DFT results

| Crystal | Case | Method | d<sub>min</sub>(H–Se), q = +1 [angstrom] | d<sub>min</sub>(H–Zn), q = -1 [angstrom] |
|---|---|---|---|---|
| ZnSe | H interstitial defect | r2SCAN | 1.49 | 1.68 |